1. KNaPb2F6 (No. 14): r²SCAN principal EFG component V_zz at the K site -3.59 ×10²¹ V/m², asymmetry parameter η of the K EFG tensor 0.15, magnitude of the K quadrupole coupling constant 5.24 MHz, highest zero-field quadrupole resonance frequency of the K nuclei 2.63 MHz, principal EFG component V_zz at the Na site -0.84 ×10²¹ V/m², asymmetry parameter η of the Na EFG tensor 0.65
2. La3CuO6 (No. 36): r²SCAN valence band effective density of states N_v at 300 K 2.9e+20 per cm³, separation of the two highest valence bands in the VBM spin channel 0.05 eV, separation of the valence-band edges of the two spin channels 0.34 eV
3. Ti4AgGaC2 (P63/mmc): r²SCAN PDOS(E_F) of titanium 3d orbitals per eV per atom of Ti 0.80, PDOS(E_F) of silver 4d orbitals per eV per atom of Ag 0.088, PDOS(E_F) of gallium 4s orbitals per eV per atom of Ga 0.026, PDOS(E_F) of gallium 4p orbitals per eV per atom of Ga 0.14, PDOS(E_F) of carbon 2p orbitals per eV per atom of C 0.047
4. Y2CuAg3 (No. 99): r²SCAN PDOS(E_F) of yttrium 4d orbitals per eV per atom of Y 0.65, PDOS(E_F) of copper 3d orbitals per eV per atom of Cu 0.043, PDOS(E_F) of silver 4d orbitals per eV per atom of Ag 0.024
5. La2IrSn3 (No. 8), 119Sn Mössbauer parameters: r²SCAN average isomer shift relative to CaSnO3 or SnO2 2.01 mm/s
6. BaAg6In12 (R-3m): r²SCAN volume per atom 24.6 Å^3/atom
7. Sr2Ni2Zn15 (No. 166): r²SCAN spectral width of the indefinite-permittivity range 0.00 eV, interband ε_2 averaged over 800–2500 nm 60
8. TlSn2Br5 (No. 140): r2SCAN+rVV10 mean Bader atomic volume of thallium 30.1 Å3, mean Bader atomic volume of tin 23.0 Å3, mean Bader atomic volume of bromine 33.7 Å3